1. clean ruthenium (0001) versus OH-terminated amorphous HfO$_2$ (6.7 OH/nm²), initial uptake of tricarbonyl(trimethylenemethane)ruthenium after the inhibitor acetylacetone (enol) (100 Pa; a layer with a one-molecule gap in each cell wherever it stays), under 10 Pa of precursor: transition-state theory on optB88-vdW//r2SCAN+rVV10 (no better than guessing on published processes) (remark: r2SCAN+rVV10 missed its lab check on sticking probabilities; first steps on ideal surfaces, not a film's selectivity; one patch of a glass that a learned potential made; this approach missed its lab check on selectivity; uptake on HfO2 may be too high; uptake on Ru(0001) is rough) log10(R_Ru(0001)/R_HfO$_2$) for uptake at 350 °C 15.5